- sodium metaborate (NaBO2) (P21/c): GGA-PBEsol formation energy per atom -2.27 eV/atom; vs expt.: NaBO2 (R-3c): formation enthalpy = -977 kJ/mol, or -2.531 eV/atom (298 K)
- thallium (Tl) (Im-3m): WC (remark: doubtful: it includes the strain energy of another functional's geometry) total energy relative to the hexagonal close-packed (A3) phase 4.94 meV per atom